Calculated properties

## amorphous ternary oxide containing gallium and zinc in a mole ratio of 1 to 5, Zn atom (bonded to 4 O; 2.81 Å from the defect) at an O vacancy (charge +2; the missing O was bonded to 1 Ga and 2 Zn; nearest metals Zn at 2.0 Å, Zn at 2.7 Å, Ga at 2.7 Å, Zn at 2.8 Å and Zn at 3.0 Å)
HSE06 on r2SCAN geometries results
remark: such values missed their lab check; a learned potential made the glass; includes a lasting rearrangement of the glass
quadrupole coupling C_Q of ⁶⁷Zn: -24.0 MHz

## zinc blende Si₀.₅Ge₀.₅, substitutional Pd impurity at the Si site, an ordered alloy, charge -1, spin 1/2, about C1 symmetry, nucleus: Si with 4 Ge at 2.40 to 2.41 Å, 3.99 Å from the atom with the most spin, mean of 2 alike
PBEsol on HSE06 geometries results
remark: not the lowest state that a search found; the ground state is unsure; sensitive to the k-mesh
net spin on the atom (in its Voronoi cell): 0.017 electrons

## wurtzite aluminium nitride, complex formed by a substitutional Hf impurity at the Al site and a substitutional Sc impurity at the Al site, charge -1, spin 1, about Cs symmetry, nucleus: N with 3 Al at 1.86 to 1.87 Å, 1 Sc at 2.13 Å and 1 Hf at 2.79 Å, 2.79 Å from the atom with the most spin
hybrid DFT (HSE06) results
isotropic ¹⁴N hyperfine coupling a: 1.48 MHz
axial ¹⁴N hyperfine coupling b (A∥ = a + 2b): -0.62 MHz
quadrupole coupling eQVzz/h of ¹⁴N: -1.18 MHz
field-gradient asymmetry η: 0.84
net spin on the atom (in its Voronoi cell): 0.073 electrons
net s spin on the atom (in its PAW sphere): 0.001 electrons

## β-gallia, complex formed by a substitutional Hf impurity at the Ga site and a substitutional Mg impurity at the Ga site, lowest-energy structure taken separately for each charge
DFT (r2SCAN) results
remark: not checked against measurements
lowest principal value of the elastic dipole (positive if it expands the crystal) (charge 0): 10.8 eV
middle principal value of the elastic dipole (positive if it expands the crystal) (charge 0): 12.1 eV
highest principal value of the elastic dipole (positive if it expands the crystal) (charge 0): 12.3 eV

## clean Si(111) 2×2, adatom/rest-atom reconstructed, surface Si atom (bonded to 3 Si, and to O of the adsorbate; 1.1 Å below the adsorbate-free surface's top heavy atom) beside reacted MoO2Cl2 (split into ClMoO2 (on Si) and Cl (on Si)), surface coverage 0.65 nm⁻²
r2SCAN+rVV10 results
remark: the real surface's full reconstruction is left out; other products may be lower
shortest bond length Si-Si: 2.37 Å
longest bond length Si-Si: 2.44 Å
bond length Si-O (to the adsorbate): 1.70 Å

## cleavage of the Si–O bond by H₃PO₄ in water for the Si(OH)₃-OSi(OH)₃ cluster model of SiO₂, 1 M etchant, 2 more waters treated explicitly, associative channel
ωB97M-V/SMD//B3LYP-D4 results
remark: this method missed its lab check
gas-phase electronic part of the Gibbs energy barrier at 25 °C: -41.3 kJ/mol
continuum solvation part of the Gibbs energy barrier at 25 °C: 46.8 kJ/mol
zero-point part of the Gibbs energy barrier at 25 °C: 7.6 kJ/mol
thermal enthalpy part of the Gibbs energy barrier at 25 °C: -0.7 kJ/mol
entropic (-TΔS) part of the Gibbs energy barrier at 25 °C: 56.3 kJ/mol

## Ru solute at the Σ9(114)[1-10] STGB in fcc Ir, solute swapped for an Ir atom 3.0 Å from the plane of the boundary, one per 1.25 nm² of boundary area
DFT (r2SCAN) results
remark: this method missed its lab check
segregation energy from a substitutional site in bulk Ir (negative if bound): 0.07 eV

## bixbyite indium sesquioxide, substitutional Rh impurity at the In site, charge +1, spin 1/2, on the In site with 6 O at a mean 2.18 Å, about Ci symmetry, nucleus: In with 6 O at 2.13 to 2.24 Å, 3.34 Å from the atom with the most spin, mean of 2 alike
r2SCAN on HSE06 geometries results
remark: the isotropic part lacks core polarization
isotropic ¹¹⁵In hyperfine coupling a: -18.9 MHz
axial ¹¹⁵In hyperfine coupling b (A∥ = a + 2b): 0.30 MHz

## 3C-SiC (F-43m), W on Si's site, 3C polytype, charge +1, spin 1/2, about D2d symmetry, nucleus: Si with 4 C at 1.87 to 1.90 Å, 3.13 Å from the atom with the most spin, mean of 8 alike
hybrid DFT (HSE06) results
net spin on the atom (in its Voronoi cell): 0.017 electrons
net s spin on the atom (in its PAW sphere): 0.004 electrons
net p spin on the atom (in its PAW sphere): 0.008 electrons
net d spin on the atom (in its PAW sphere): 0.001 electrons

## amorphous 10:1:1 indium-gallium-zinc oxide, O atom (bonded to 3 In and 1 Ga; to 2 In and 1 Ga without the defect; 3.49 Å from the defect) at an O vacancy (charge +2; the missing O was bonded to 3 In and 1 Ga; nearest metals Ga at 2.0 Å, In at 2.3 Å, In at 2.4 Å, In at 2.9 Å and In at 3.5 Å)
LAK on r2SCAN geometries results
remark: such values missed their lab check; a learned potential made the glass; includes a lasting rearrangement of the glass
quadrupole coupling C_Q of ¹⁷O: 2.96 MHz

## aqueous oxidation of the Si-Sb bond of Si(OH)3-SbH2 (a cluster model of antimony-doped silicon) by peracetic acid, +3 explicit H2O, 1 M etchant, 1-step oxidation
ωB97M-V/SMD//B3LYP-D4 results
remark: this method missed its lab check
electronic energy of the reactant complex relative to the separated reactants: -40.6 kJ/mol
electronic energy of the transition state relative to the separated reactants (Si-O forms, Sb-O forms, Si-Sb breaks, O-O breaks and H transfer): 15.7 kJ/mol
electronic energy of the product complex relative to the separated reactants: -492.1 kJ/mol

## gas-phase ion-pair formation e⁻ + Y(NMe2)2(OH) → Y(NMe2)2⁺ + OH⁻ + e⁻
r2SCAN-D4//ωB97X-D3(BJ) results
remark: not checked against measurements
thermochemical threshold energy at 0 K: 8.71 eV

## diamond (carbon), Fe on a lattice site, charge -1, spin 1/2, about C3v symmetry, nucleus: Fe with 4 C at 1.75 Å, part of the defect and with the most spin
PBEsol on HSE06 geometries results
net spin on the atom (in its Voronoi cell): 0.523 electrons

## magnesium monoxide (Fm-3m), complex formed by a substitutional B impurity at the Mg site and a substitutional Ti impurity at the Mg site, charge +2, spin 1/2, about C1 symmetry, nucleus: Mg with 6 O at 2.07 to 2.24 Å, 2.94 Å from the atom with the most spin
r2SCAN on HSE06 geometries results
quadrupole coupling eQVzz/h of ²⁵Mg: 5.78 MHz
net spin on the atom (in its Voronoi cell): 0.003 electrons

## (V_O + N) near the interface of amorphous SiO₂ with overlying monoclinic HfO₂(001), 5.9 Å from interface 1 in m-HfO₂
hybrid DFT (HSE06) results
remark: one site in one model
net spin moment (charge state -1): 0.00 μB
length of the N atom's shortest bond, to Hf (charge state -1): 1.995 Å
intrinsic atomic orbital (IAO) charge of the N atom (charge state -1): -0.86 e

## product complex of the gas-phase ligand exchange Cu(iPr-amd) + SiH2Cl2 → CuH + SiHCl2N(C(CH3)(NCH(CH3)2))(CH(CH3)2), singlet; iPr-amd: N,N'-diisopropylacetamidinate
ωB97X-D3(BJ) results
Si-N distance (bond that the reaction forms): 1.72 Å
Si-N Mayer bond order (bond that the reaction forms): 1.08

## alpha-quartz SiO2 (P3221), Al on Si's site next to a vacancy of O, net spin 0 μB at charge +1 and 1 μB at charge 0, in a metastable form at charge 0
hybrid DFT (HSE06) results
remark: one charge is never the lowest (negative U); one vibration describes it poorly; from an extrapolated curve; such values missed their lab check
Huang Rhys factor (charge 0, from the geometry of charge +1): 43

## dissociation of adsorbed SiCl₂F₂ into adsorbed SiCl₂F and F on the Co/Si-terminated CoSi₂(110) surface
harmonic transition-state theory on RPBE//rev-vdW-DF2 results
remark: DFT didn't follow the whole path; the reactant is unbound in this method, so this means little
log10 of the forward rate constant in s⁻¹ (200 °C): -1.6
log10 of the forward rate constant in s⁻¹ (300 °C): 0.8
log10 of the forward rate constant in s⁻¹ (400 °C): 2.4

## fluorinated wurtzite ZnO(10-10), with 11.9 F per nm², ligand transfer F* + SiI(CH3)3 → I* + SiF(CH3)3, which hands I to a top Zn atom (originally bonded to 4 F and 1 O), 1.34 nm² cell
ωB97M-V//r2SCAN+rVV10 results
remark: not checked against measurements; the surface is metastable, as it has a lower form
adsorption energy before reaction (negative if bound): -0.77 eV
reaction energy (from the separated reactants to the separated products): -1.30 eV
reaction energy (from the separated reactants to the adsorbed products, before desorption): -1.90 eV
desorption energy of the gaseous product: 0.59 eV

## hydroxylated h-La₂O₃(0001) with 10.0 OH nm⁻², surface O atom (bonded to 2 H and 2 La; donating 2 H bonds to O; 0.2 Å above the adsorbate-free surface's top heavy atom) beside reacted SiH2I2 (split into H2ISi (on O) and I (on La)), surface coverage 0.83 nm⁻²
r2SCAN ΔSCF on r2SCAN+rVV10 geometries results
remark: its lab check passed, but had no case like this; one of several forms of this termination; the surface is metastable, as it has a lower form; the substrate's O line converged slowly; other products may be lower
initial-state part of the O 1s shift (relative to the substrate's own line): 2.16 eV

## amorphous 4:1:1 indium-gallium-zinc oxide, O atom (bonded to 1 In and 2 Zn; 3.32 Å from the defect) at interstitial H (charge +1; as a hydroxyl; nearest metals Ga at 2.7 Å, Ga at 2.7 Å, In at 2.8 Å, In at 2.8 Å and In at 3.0 Å)
DFT (r2SCAN) results
remark: such values missed their lab check; a learned potential made the glass
quadrupole coupling C_Q of ¹⁷O: 5.47 MHz
field-gradient asymmetry η: 0.23

## Hf–N bond cleavage in Hf(OH)₃-NHHf(OH)₃ (a cluster model of an oxidized hafnium nitride surface) by H₃PO₄ in aqueous solution, 3 additional explicit waters, etchant concentration 1 mol/L, via initial coordination of the entering group to the metal
ωB97M-V/C-PCM//B3LYP-D4 results
remark: this method missed its lab check; another path, with a much lower barrier, may be taken instead; rough, as its top isn't a saddle; the metal has fewer neighbors than in many solids, so may react far more easily than its film; the metal may hold too few waters; ωB97M-V's barriers on metals are below measured ones; forms with a further bridge, which can be much lower, were left out
log10 of the Eyring rate per bond in s⁻¹ (25 °C, 1 mol/L of etchant): -0.1

## fluorinated (-111) facet of m-HfO₂ carrying 18.3 F per square nanometre, ligand transfer F* + SiFCl3 → Cl* + SiF2Cl2, which hands Cl to a top Hf atom (originally bonded to 5 F and 3 O), simulation cell with a 1.31 nm² cross-section parallel to the surface
r2SCAN+rVV10 results
remark: other bonds change too; the product has a lower form; the starting site has a lower form; the surface is metastable, as it has a lower form
length of the new Cl-Hf bond in the product: 2.61 Å

## W2C (P-31m), Au migration by the vacancy mechanism, on W's site, paired with a vacancy of W
DFT (r2SCAN) results
remark: not checked against measurements; activation energies built on it missed their lab check
migration barrier (along [001]): 3.39 eV
upper bound on the migration barrier (in all three dimensions): 3.49 eV
top of the highest hop in which the guest moves (above the lowest guest-vacancy pair): 2.48 eV

## amorphous ternary oxide containing indium and gallium in a mole ratio of 3 to 1, In atom (neighbours O at 2.10, 2.15, 2.16, 2.19, 2.36 and 2.36 Å; nearest metal In at 3.12 Å; 4.72 Å from the defect) at an O vacancy with one H 3.2 Å away (charge 0; as H on metal; the missing O was bonded to 4 In; the metals nearest to the vacant site are In at 1.9 Å, In at 2.0 Å, In at 2.4 Å, In at 3.8 Å and In at 3.8 Å)
DFT (r2SCAN) results
remark: not checked against measurements; a learned potential made the glass; it may ionize in a larger cell; this method's Ga and In couplings were 30 to 70% too small in two measured radicals; the isotropic part lacks core polarization; this form is never the stable one in HSE06
isotropic ¹¹⁵In hyperfine coupling: 163 MHz
principal ¹¹⁵In hyperfine value (smallest in size): 161 MHz
principal ¹¹⁵In hyperfine value (middle in size): 161 MHz
principal ¹¹⁵In hyperfine value (largest in size): 168 MHz

## oxidation of the Si–Ge bond in the SiGe cluster model SiH₂(GeH₃)-GeH₃ by Cl₂ in aqueous solution, +3 explicit H2O, 1 M etchant, 1-step oxidation
PBE0-D3(BJ)/SMD//B3LYP-D4 results
remark: this method missed its lab check; the change with temperature is unreliable; ωB97M-V's barriers for Ge and SiGe are far above those from measured etch rates
log10 of the Eyring rate per bond in s⁻¹ (80 °C, 1 mol/L of etchant): -0.1

## the aqueous oxidation of the Si-Si bond of SiH2F-SiH3 (a cluster model of silicon) by H2O2 with HF, 3 further explicit waters, etchant at 1 mol/L, its parts already together, one-step oxidation
LC-ωPBE-D3(BJ)/SMD//B3LYP-D4 results
remark: this method missed its lab check; the change with temperature is unreliable
log10 of the Eyring rate per bond in s⁻¹ (80 °C, 1 mol/L of preassociated etchant): -2.2

## alpha-aluminium oxide (R-3c), complex formed by a substitutional N impurity at the O site and a substitutional Y impurity at the Al site, net charge +1 e
DFT (r2SCAN) results
Bader charge of O (one atom 2.6 Å from the defect's centre, the higher in value of 2 sorts there): -1.14 e
Bader charge of O (one atom 2.7 Å from the defect's centre, the lower in value of 2 sorts there): -1.67 e
Bader charge of O (one atom 2.7 Å from the defect's centre, the higher in value of 2 sorts there): -1.60 e
Bader charge of O (one atom 2.8 Å from the defect's centre, the lower in value of 2 sorts there): -1.68 e
Bader charge of O (one atom 2.8 Å from the defect's centre, the higher in value of 2 sorts there): -1.60 e
Bader charge of O (one atom 2.9 Å from the defect's centre): -1.67 e

## (11-20) face of alpha-AlF₃, reaction Al(CO)* + CO(g) → Al(CO)2* at a top Al atom (originally bonded to 5 F), simulation cell with a 1.39 nm² cross-section parallel to the surface
ωB97M-V//r2SCAN+rVV10 results
remark: not checked against measurements; a state may be metastable
reaction energy of the ligand's uptake: 0.18 eV

## wolfram (Im-3m), W-site Sc impurity at the mixed dislocation (b = 1/2⟨111⟩, character angle 71°), b = 1/2⟨111⟩, ξ ∥ ⟨111⟩, (110) glide plane, defect repeated periodically every 8.2 Å along the line
DFT-PBEsol results
remark: the same calculation in r2SCAN missed its lab check
binding energy to the dislocation (positive if they attract): 0.71 eV

## a-TiSi₂O₆, one CO2 molecule, at one cell's bottleneck, in a ring of 3 Ti, 5 Si and 8 O atoms, centred 2.22 Å from the nearest atom of the undisturbed glass, closest contact O to O 2.50 Å, at the transition state
r2SCAN+rVV10 results
remark: a learned potential made the glass; bonds of the glass change; for the intact gas, which may also react with the glass; counted from a lower form of the glass
harmonic wavenumber of the guest with the glass held still (highest mode): 2440 cm-1
harmonic wavenumber of the guest with the glass held still (2nd highest mode): 1370 cm-1
harmonic wavenumber of the guest with the glass held still (3rd highest mode): 620 cm-1
harmonic wavenumber of the guest with the glass held still (4th highest mode): 610 cm-1
harmonic wavenumber of the guest with the glass held still (5th highest mode): 310 cm-1
harmonic wavenumber of the guest with the glass held still (6th highest mode): 240 cm-1

## amorphous 1:4:1 indium-gallium-zinc oxide, In atom (bonded to 5 O; 3.21 Å from the defect) at an O vacancy holding two H (charge +2; as one H on metal and a hydroxyl; the missing O was bonded to 3 Ga; nearest metals Ga at 1.5 Å, Zn at 2.9 Å, Ga at 3.0 Å, Ga at 3.0 Å and Ga at 3.0 Å)
LAK on r2SCAN geometries results
remark: such values missed their lab check, which had only other elements; a learned potential made the glass; includes a lasting rearrangement of the glass; the sign means little, as η is near 1
quadrupole coupling C_Q of ¹¹⁵In: 242 MHz